First-principles data

Q: What does binary-encounter-Bethe (BEB) theory on Hartree-Fock orbitals with an ωB97M-V threshold give for gaseous NEtMe2 (name: ethyldimethylamine) (remark: not checked against measurements)?
A: The electron-impact ionization rate constant (Maxwellian EEDF, T$_{e}$ = 2 eV) is 3.6e-16 m³/s, the electron-impact ionization rate constant (Maxwellian EEDF, T$_{e}$ = 3 eV) is 2.5e-15 m³/s, the electron-impact ionization rate constant (Maxwellian EEDF, T$_{e}$ = 5 eV) is 1.6e-14 m³/s and the electron-impact ionization rate constant (Maxwellian EEDF, T$_{e}$ = 10 eV) is 8.6e-14 m³/s.

Task: estimate the binary-encounter-Bethe (BEB) theory on Hartree-Fock orbitals with an ωB97M-V threshold result for gaseous Si(SiH3)3 (name: tris(silyl)silicon) (remark: not checked against measurements).
Answer: electron-impact ionization rate constant (Maxwellian EEDF, T$_{e}$ = 2 eV) 7.8e-16 m³/s, electron-impact ionization rate constant (Maxwellian EEDF, T$_{e}$ = 3 eV) 5.2e-15 m³/s, electron-impact ionization rate constant (Maxwellian EEDF, T$_{e}$ = 5 eV) 3e-14 m³/s and electron-impact ionization rate constant (Maxwellian EEDF, T$_{e}$ = 10 eV) 1.4e-13 m³/s